DFT results

With optB88-vdW//rev-vdW-DF2, we obtain for the reaction Ta(N(CH3)2)2N* → Ta(N(CH3)2)N* + N(CH3)2* on N-terminated ε-TaN(10-11) (remark: the same calculation in rev-vdW-DF2 missed its lab check) a barrier height from the adsorbed reactant to the transition state of 0.99 eV.
Calculations on the aqueous cleavage of the Si-C bond of Si(OH)3-CH2NH2 (a cluster model of a low-k film, as made or after a plasma) by OH⁻ (3 further explicit waters, etchant at 1 mol/L, associative path) with ωB97M-V/SMD//B3LYP-D4 (remark: this method missed its lab check; the change with temperature is unreliable) yield a Gibbs free energy barrier at 80 °C (largest rise from the reactants or any preceding minimum) of 101.1 kJ/mol and a log10 of the Eyring rate constant per bond (s⁻¹) at 80 °C and 1 M etchant of -2.1.
With transition-state theory on r2SCAN+rVV10 with PBEsol's prefactor, we obtain for a single Mo adatom on Ru(0001) with Ge in a quarter of its top layer (remark: not checked against measurements; the slab's magnetism may be an artefact; the added element's arrangement is assumed; the prefactor is assumed, and may be tenfold off) an exchange rate per path with a surface atom at 25 °C of 8.3e-06 s⁻¹, an exchange rate per path with a surface atom at 100 °C of 0.028 s⁻¹, an exchange rate per path with a surface atom at 250 °C of 290 s⁻¹ and an exchange rate per path with a surface atom at 400 °C of 50000 s⁻¹.
With transition-state theory on r2SCAN+rVV10, we obtain for the reaction Mo(C6H6)2 → Mo(C6H6)* + C6H6* on W(110) (clean surface) (1.13 nm² cell, gas at 10 Pa) (remark: this method missed its lab check on sticking probabilities; a higher saddle may lie on the way; crowded by its periodic images; the adsorbed molecule has a nearly broken bond; with estimated vibrations) a log10 of the prefactor of the reaction from the adsorbed state in s⁻¹ at 250 °C of 13.8 and a log10 of the rate constant from the adsorbed state in s⁻¹ at 250 °C of -1.0.
Calculations on the aqueous cleavage of the In-O bond of In(OH)2(H2O)-OZn(OH)(H2O)2 (a cluster model of an oxide of In, Ga, Zn or Sn, such as IGZO or ITO) by HF (3 further explicit waters, etchant at 1 mol/L, a path on which the metal first binds the new group) with LC-ωPBE-D3(BJ)/SMD//B3LYP-D4 (remark: this method missed its lab check; includes the metal's uptake of water; the metal may hold too few waters; forms with a further bridge, which can be much lower, were left out) yield a ΔG_PC relative to isolated reactants (T = 25 °C) of -14.8 kJ/mol.
With LAK on r2SCAN geometries, we obtain for an O atom (bonded to 2 In and 2 Zn; 3.51 Å from the defect) at an O vacancy holding one H (charge +1; as H on metal; the missing O was bonded to 2 In and 2 Zn; nearest metals Zn at 1.8 Å, Zn at 1.9 Å, In at 2.2 Å, In at 2.6 Å and Ga at 3.4 Å) in non-crystalline In–Ga–Zn oxide with [In]:[Ga]:[Zn] = 2:1:2 (remark: such values missed their lab check; a learned potential made the glass) a NQCC C_Q for ¹⁷O of -1.03 MHz.
Calculations on the band of the skeletal bend at Al bonded to six O (mixed with the Hf-O stretch of O bonded to two Al and Hf; Al-O stretch of O bonded to two Al and Hf; one mode per cell) at the reacting site before the step O-H* + O-HfCl3* → (O)2HfCl2* + HCl (earlier: HfCl4 binds at O-H and loses Cl as HCl) on OH-terminated α-Al2O3(0001) with 15.3 bridging OH nm⁻² (1.4 nm² cell) with DFT (PBEsol) (remark: not checked against measurements) yield an IR intensity per cell from the dynamic dipole normal to the surface of 87 km/mol.
Calculations on the gas-phase dissociation Zr(CH2Ph)Cl3⁺ (rearranged) → Zr(CH2Ph)Cl2⁺ (rearranged) + Cl with ωB97M-V//ωB97X-D3(BJ) (remark: not checked against measurements) yield a dissociation energy D_0 of 3.07 eV.
Calculations on a nearest-neighbor H_i–O_i pair in beta-trisilicon tetranitride (net spin 1 μB at charge 0 and 0 μB at charge -1, in a metastable form at charge -1) with HISS (remark: one charge is never the lowest (negative U); such values missed their lab check) yield a 0 K emission peak width (FWHM) for capture of a CBM electron by the 0 charge state of 0.51 eV.
Calculations on [Ru(NH3)5(H2O)]2+ (solvent: water) (octahedral, singlet) with B3LYP-D4/C-PCM with no outer waters yield a d(O–H) of the most positively charged hydrogen of 0.971 angstrom, a zero-point energy (ZPE) of 576.5 kJ/mol and a CN(Ru) of 6.
Calculations on the step ScCl3(ad) + Al(ad) → ScCl2(ad) + AlCl(ad) on the Al/Sc termination of Al3Sc(111) with rev-vdW-DF2 (remark: this method missed its lab check) yield a transition-state energy relative to the separately adsorbed reactants of 0.93 eV.
Calculations on gaseous BF2Cl (name: chlorodifluoroborane) with PBE0-D3(BJ)//ωB97X-D3(BJ) (remark: not checked against measurements; the ion is at best metastable) yield an adiabatic electron affinity E_ea of -0.08 eV and a VDE of the anion of 1.65 eV.
With r2SCAN meta-GGA, we obtain for wurtzite AlN with 16.7% Lu on the cation sublattice ((0001) film at -1% biaxial strain, one quasi-random Al40Lu8N48 cell) (remark: not checked against measurements) a clamped static relative permittivity perpendicular to the c axis of 8.49 and an ε_33^S (static) of 10.38.
Calculations on Ir1 Sn1 Zr1 [P-62c, No. 190] (r2SCAN structure) with r2SCAN + Boltzmann transport with a constant mean free path (remark: not checked against measurements) yield a relative resistivity change in a transverse magnetic field (orbital effect, averaged over three axes, B times mean free path of 100 T nm) of 1.3 %, a relative resistivity change in a transverse magnetic field (orbital effect, averaged over three axes, B times mean free path of 1000 T nm) of 54 %, an orbital Δρ/ρ (B ∥ I, three-axis average, Bℓ = 100 T nm) of 0.54 % and an orbital Δρ/ρ (B ∥ I, three-axis average, Bℓ = 1000 T nm) of 19 %.
Calculations on the gas-phase dissociative electron attachment e⁻ + InMe(NCO) → In(NCO)⁻ + CH3 with ωB97M-V//ωB97X-D3(BJ) (remark: not checked against measurements) yield a minimum energy thermochemically required for the reaction at 0 K of 0.05 eV.
With LAK, we obtain for Mg1 Ru2 Sc3 [P4/mmm, No. 123] (remark: not checked against measurements) a Sharvin conductance per unit area through the (001) plane of 0.516 ×10¹⁵ S/m², a Sharvin conductance per unit area through the (100) plane of 0.522 ×10¹⁵ S/m², a Sharvin conductance per unit area through the (110) plane of 0.591 ×10¹⁵ S/m², a Sharvin conductance per unit area through the (101) plane of 0.560 ×10¹⁵ S/m², a Sharvin conductance per unit area through the (111) plane of 0.602 ×10¹⁵ S/m² and a ⟨G/A⟩ in the ballistic limit, averaged over all plane normals of 0.589 ×10¹⁵ S/m².
With HISS, we obtain for N_O in amorphous In-Ga-Zn-O (In:Ga:Zn = 1:1:2) (at an O site originally bonded to Zn at 1.96 Å, Zn at 1.97 Å, Zn at 2.12 Å, In at 2.17 Å, Fermi level at the conduction band minimum, against ½N2 and ½O2) (remark: a learned potential made the glass; not checked against measurements, and a related check on crystals missed; one site in one model) an energy of formation for charge state +1 of 7.03 eV and an energy of formation for charge state -1 of 3.62 eV.
Calculations on gaseous GeMeBr2 (name: dibromo(methyl)germanium) with binary-encounter-Bethe (BEB) theory on Hartree-Fock orbitals with an ωB97M-V threshold (remark: not checked against measurements) yield a total electron ionization cross section at 10 eV of 0.197 Å², a total electron ionization cross section at 12 eV of 0.737 Å², a total electron ionization cross section at 15 eV of 2.86 Å², a total electron ionization cross section at 20 eV of 6.38 Å², a total electron ionization cross section at 30 eV of 10.8 Å² and a total electron ionization cross section at 50 eV of 13.8 Å².
Calculations on HfO2 in the tetragonal P42/nmc structure with Ba replacing 3.12% of the cations, charge-balanced by vacancies on 1.56% of the O sites (clamped to the polar phase's (001) plane at +1% biaxial strain, in its own lowest orientation, one quasi-random Hf31BaO63 cell) with DFT-LDA (remark: not checked against measurements; the tetragonal cell is distorted, and is tetragonal only on average) yield a mean high-frequency relative permittivity of 5.12.
Calculations on a full inhibitor layer of butanoic acid (bound by nPrCOOH + OH* → C4H7O2* + H2O) on a-SiO2 (4.1 OH/nm²) (1.45 nm² cell, 3.4 molecules per nm²) with HSE06-D3(BJ)//r2SCAN+rVV10 (remark: r2SCAN+rVV10 missed its lab check on layers' densities and losses; one patch of a glass that a learned potential made; the slab has a lower form) yield an average energy change of the reaction per molecule of -0.04 eV and a reaction energy of re-inserting the least stable molecule into the layer of 0.00 eV.
With CCSD(T)//ωB97X-D3(BJ), we obtain for the gas-phase dissociative ionization e⁻ + AlMe2(SiMe3) → AlMe(SiMe3) + CH3⁺ + 2 e⁻ (remark: not checked against measurements) a minimum energy thermochemically required for the reaction at 0 K of 13.23 eV.
With r2SCAN+rVV10//rev-vdW-DF2, we obtain for the reaction Mo(NH3)Br4* → Mo(NH3)Br3* + Br* on Mo/N-terminated β-Mo2N(001) (remark: this method puts whole depositions too far uphill; may include the slab's own magnetism) a ΔE of reaction with adsorbates at infinite separation of -0.07 eV.
With RPBE, we obtain for elemental silicon [Fd-3m, No. 227] (in uniaxial strain normal to (110), lateral lattice held) a true tensile stress σ at ε = 1.2% of 2.04 GPa, a true tensile stress σ at ε = 3% of 4.86 GPa, a true tensile stress σ at ε = 6% of 9.04 GPa, a true tensile stress σ at ε = 9% of 12.5 GPa, a true tensile stress σ at ε = 12% of 15.2 GPa and a true tensile stress σ at ε = 15% of 17.3 GPa.
With ωB97X-D3(BJ), we obtain for gaseous AsO2Cl⁺ (doublet, cation of: chlorodioxoarsenic) a zero-point energy E_ZP of 0.188 eV.